Computed values

crystal & system & functional & remark & core-level Ti 2p3/2 binding-energy shift (relative to the substrate's own line) [eV] \\
\hline
bare TiN(111), ending in Ti & surface Ti atom (bonded to 3 N, and to 3 O of the adsorbate; 0.1 Å above the adsorbate-free surface's top heavy atom) beside reacted RuO4 (split into Ru (on Ti) and 4 × O (on Ti)), adsorbed at a surface density of 1.08 × 10¹⁴ per cm² & PBEsol ΔSCF on r2SCAN+rVV10 geometries & its lab check passed, but had no case like this; other products may be lower & 0.52 \\